Computed values

At the rev-vdW-DF2 level, EtNH2 adsorbed on bare Rh(111) (coverage 1.01 per nm², intact) shows a shortest N(adsorbate)-Rh(surface) bond length of 2.15 Å.